{"formula": "Zr2AuCu", "sg": "#65", "xc": "LDA", "N(E) within ~0.2 eV of EF [states/eV per atom]": 1.026, "mean magnitude of the group velocity on the Fermi surface [10⁵ m/s]": 4.714}
{"formula": "TaRh2Ga", "sg": "#123", "xc": "r2SCAN", "N(E) within ~0.2 eV of EF [states/eV per atom]": 0.447, "mean magnitude of the group velocity on the Fermi surface [10⁵ m/s]": 6.397, "direction-averaged ωp [eV]": 6.143, "in-plane Drude plasma frequency [eV]": 6.156, "intraband plasma energy for polarisation parallel to the c axis [eV]": 6.117, "orientation-averaged ρλ product [10⁻¹⁶ Ω m²]": 9.416}